r2SCAN+rVV10//rev-vdW-DF2 predicts that CH3C(ads) on Rh(211) (remark: the same calculation in rev-vdW-DF2 missed its lab check; the slab's lower magnetic state isn't used) has a ΔE_form (ref. CH4(g) and H2(g)) of 1.00 eV. r2SCAN+rVV10//rev-vdW-DF2 gives CH2CCH(ads) on Mo(111) (remark: the same calculation in rev-vdW-DF2 missed its lab check) a ΔE_form (ref. CH4(g) and H2(g)) of 2.07 eV.